Computed values

Task: estimate the r2SCAN + T-matrix and Boltzmann transport result for Gd_Si in 4H-SiC (P6_3mc, #186) (4H, Si(k) site, q = -1, defect concentration 1×10²⁰ cm⁻³, free-carrier scattering neglected) (remark: this method missed its lab check on dopants that give free carriers).
Answer: average phonon-defect scattering rate at 2 THz due to the mass difference only 2.2 ns⁻¹, average phonon-defect scattering rate at 3 THz due to the mass difference only 21 ns⁻¹, average phonon-defect scattering rate at 4 THz due to the mass difference only 250 ns⁻¹, average phonon-defect scattering rate at 6 THz due to the mass difference only 180 ns⁻¹, average phonon-defect scattering rate at 8 THz due to the mass difference only 66 ns⁻¹ and average phonon-defect scattering rate at 12 THz due to the mass difference only 66 ns⁻¹

Q: What does HSE06 (partly with r2SCAN force constants) + T-matrix and Boltzmann transport give for Na_Zn in wurtzite ZnO (P6_3mc, #186) (charge state -1, free-carrier scattering neglected, defect concentration 1 × 10²⁰ cm⁻³) (remark: the same calculation in r2SCAN missed its lab check on dopants that give free carriers; the longest shear waves are probably too slow)?
A: The average phonon-defect scattering rate at 0.5 THz due to the mass difference only is 0.0045 ns⁻¹ and the average phonon-defect scattering rate at 1 THz due to the mass difference only is 0.064 ns⁻¹.

Task: estimate the HSE06 (partly with r2SCAN force constants) + T-matrix and Boltzmann transport result for Ta_Ge in zincblende GeSi (ordered configuration, -1 charge state, 2 unpaired spins, carrier scattering excluded, defect density 1e20 cm⁻³) (remark: the same calculation in r2SCAN missed its lab check on dopants that give free carriers; leaves out scattering by the defect's spin or reorientation; from a small supercell, whose images affect the defect strongly; the real, disordered material conducts heat much less well).
Answer: average phonon-defect scattering rate at 0.5 THz due to the mass difference only 0.022 ns⁻¹, average phonon-defect scattering rate at 1 THz due to the mass difference only 0.46 ns⁻¹, average phonon-defect scattering rate at 1.5 THz due to the mass difference only 4.0 ns⁻¹, average phonon-defect scattering rate at 2 THz due to the mass difference only 45 ns⁻¹, average phonon-defect scattering rate at 3 THz due to the mass difference only 57 ns⁻¹ and average phonon-defect scattering rate at 4 THz due to the mass difference only 35 ns⁻¹